Simulation summary

tetragonal CsLi₂Ca₂Br₇ in I4/mmm | r²SCAN with spin–orbit coupling | energy separation of the spin-split valence bands 0.00 meV | α (VB spin splitting) 0.00 eV Å | energy separation of the spin-split conduction bands 0.00 meV | conduction-band spin-splitting coefficient α 0.00 eV Å
LiTl3Zr3S8 in R-3m | r²SCAN with spin–orbit coupling | energy separation of the spin-split valence bands 0.00 meV | α (VB spin splitting) 0.00 eV Å | energy separation of the spin-split conduction bands 0.00 meV | conduction-band spin-splitting coefficient α 0.00 eV Å
tetragonal P₂O₅ (phosphorus pentoxide) in P4₁2₁2 | r²SCAN with spin–orbit coupling | energy separation of the spin-split valence bands 0.00 meV | energy separation of the spin-split conduction bands 0.00 meV
tetragonal Sr₂RhTaO₆ in I4/m | r²SCAN with spin–orbit coupling | energy separation of the spin-split valence bands 0.00 meV | α (VB spin splitting) 0.00 eV Å | energy separation of the spin-split conduction bands 0.00 meV | conduction-band spin-splitting coefficient α 0.00 eV Å
rhombohedral K₃Na₃SnBr₈ in R3̄m | r²SCAN with spin–orbit coupling | energy separation of the spin-split valence bands 0.00 meV | α (VB spin splitting) 0.00 eV Å | energy separation of the spin-split conduction bands 0.00 meV | conduction-band spin-splitting coefficient α 0.00 eV Å
BaSe3 in P21212 | r²SCAN with spin–orbit coupling | energy separation of the spin-split valence bands 25 meV | energy separation of the spin-split conduction bands 0.00 meV | conduction-band spin-splitting coefficient α 0.13 eV Å
monoclinic Ba₂GaSbO in P2₁/m | r²SCAN with spin–orbit coupling | energy separation of the spin-split valence bands 0.00 meV | α (VB spin splitting) 0.00 eV Å | energy separation of the spin-split conduction bands 0.00 meV | conduction-band spin-splitting coefficient α 0.00 eV Å
GeO in Imm2 | r²SCAN with spin–orbit coupling | energy separation of the spin-split valence bands 2 meV | energy separation of the spin-split conduction bands 64 meV
orthorhombic Nb₂O₅ (niobium pentoxide) in P2₁2₁2₁ | r²SCAN with spin–orbit coupling | energy separation of the spin-split valence bands 2 meV | energy separation of the spin-split conduction bands 62 meV
monoclinic NaTaS₆ in Cc | r²SCAN with spin–orbit coupling | energy separation of the spin-split valence bands 4 meV | energy separation of the spin-split conduction bands 29 meV
NaTl(BF4)2 in P-3 | r²SCAN with spin–orbit coupling | energy separation of the spin-split valence bands 0.00 meV | α (VB spin splitting) 0.00 eV Å | energy separation of the spin-split conduction bands 0.00 meV | conduction-band spin-splitting coefficient α 0.00 eV Å
SrNb2O3(PO4)2 in R-3m | r²SCAN with spin–orbit coupling | energy separation of the spin-split valence bands 0.00 meV | α (VB spin splitting) 0.00 eV Å | energy separation of the spin-split conduction bands 0.00 meV | conduction-band spin-splitting coefficient α 0.00 eV Å
CsMgSbCl6 in P312 | r²SCAN with spin–orbit coupling | energy separation of the spin-split valence bands 14 meV | energy separation of the spin-split conduction bands 480 meV
triclinic C₁₂H₁₀N₂O₇S₂Zn₂ in P1̄ | r²SCAN with spin–orbit coupling | energy separation of the spin-split valence bands 0.00 meV | α (VB spin splitting) 0.00 eV Å | energy separation of the spin-split conduction bands 0.00 meV | conduction-band spin-splitting coefficient α 0.00 eV Å
monoclinic K₃LuF₆ in C2/m | r²SCAN with spin–orbit coupling | energy separation of the spin-split valence bands 0.00 meV | α (VB spin splitting) 0.00 eV Å | energy separation of the spin-split conduction bands 0.00 meV | conduction-band spin-splitting coefficient α 0.00 eV Å
monoclinic C₁₆H₁₈Br₂N₂Zn in P2₁/m | r²SCAN with spin–orbit coupling | energy separation of the spin-split valence bands 0.00 meV | α (VB spin splitting) 0.00 eV Å | energy separation of the spin-split conduction bands 0.00 meV | conduction-band spin-splitting coefficient α 0.00 eV Å
cubic Ba₂BN₂Cl in I4₁32 | r²SCAN with spin–orbit coupling | energy separation of the spin-split valence bands 0.00 meV | energy separation of the spin-split conduction bands 0.00 meV
BaSnN2 in I-42d | r²SCAN with spin–orbit coupling | energy separation of the spin-split valence bands 7 meV | energy separation of the spin-split conduction bands 0.00 meV
tetragonal Tl₂SeI₂Br₄ in I4/m | r²SCAN with spin–orbit coupling | energy separation of the spin-split valence bands 0.00 meV | α (VB spin splitting) 0.00 eV Å | energy separation of the spin-split conduction bands 0.00 meV | conduction-band spin-splitting coefficient α 0.00 eV Å
trigonal Cs₃CaCd₂F₉ in P3̄m1 | r²SCAN with spin–orbit coupling | energy separation of the spin-split valence bands 0.00 meV | α (VB spin splitting) 0.00 eV Å | energy separation of the spin-split conduction bands 0.00 meV | conduction-band spin-splitting coefficient α 0.00 eV Å
monoclinic GaP₃O₉ (gallium metaphosphate) in P2₁/c | r²SCAN with spin–orbit coupling | energy separation of the spin-split valence bands 0.00 meV | α (VB spin splitting) 0.00 eV Å | energy separation of the spin-split conduction bands 0.00 meV | conduction-band spin-splitting coefficient α 0.00 eV Å
triclinic C₁₈H₁₄BrN₃O₂S in P1̄ | r²SCAN with spin–orbit coupling | energy separation of the spin-split valence bands 0.00 meV | α (VB spin splitting) 0.00 eV Å | energy separation of the spin-split conduction bands 0.00 meV | conduction-band spin-splitting coefficient α 0.00 eV Å
K3GaSb2 in Ibam | r²SCAN with spin–orbit coupling | energy separation of the spin-split valence bands 0.00 meV | α (VB spin splitting) 0.00 eV Å | energy separation of the spin-split conduction bands 0.00 meV | conduction-band spin-splitting coefficient α 0.00 eV Å
tetragonal Cs₂CuAuBr₂Cl₄ in I4/mmm | r²SCAN with spin–orbit coupling | energy separation of the spin-split valence bands 0.00 meV | α (VB spin splitting) 0.00 eV Å | energy separation of the spin-split conduction bands 0.00 meV | conduction-band spin-splitting coefficient α 0.00 eV Å